DFT results

Q: What does RPBE ΔSCF on r2SCAN+rVV10 geometries give for a surface Rh atom (bonded to 9 Rh, and to N and Hf of the adsorbate; 0.2 Å above the adsorbate-free surface's top heavy atom; one of 3 alike) beside intact adsorbed Hf(NMe2)4 on adsorbate-free Rh(111) (surface coverage 1.01 nm⁻²) (remark: its lab check passed, but had no case like this)?
A: The Rh 3d5/2 core-level binding energy relative to E$_F$ (calibrated against one experimental peak) is 307.14 eV and the ΔE$_B$(Rh 3d5/2) relative to the substrate line is -0.08 eV.